Computed values

crystal	symmetry	theory	result
NaSn2P2	#166	PBEsol	ρ(300 K) 95.9 μΩ cm
MgSc2S4	#10	DD-r2SCANH	minimum direct energy gap less the fundamental gap with the dielectric-dependent hybrid DD-r²SCANH 0.00 eV